PET-OMat-S (machine-learned potential) gives Cs$_2$PbZn$_2$S$_4$ (C2/m) (+0.8% (001) biaxial strain) a mean atomic volume of 29.0 Å³ per atom.